DFT results

* Al$_3$NiPt (No. 156): r2SCAN near-Fermi-level density of states (DOS, window half-width ≈ 0.4 eV) 0.218 states/eV per atom, enthalpy of mixing ΔH$_{mix}$ from the P$\bar{3}$m1 end members Al$_3$Ni$_2$ and Al$_3$Pt$_2$ 13.69 meV atom⁻¹